compound & case & functional & calculated band-gap energy [eV] \\
\hline
Pb2Sn2I7Br & sheet, +1% biaxial strain in its plane & hybrid DFT (HSE06) & 2.77 \\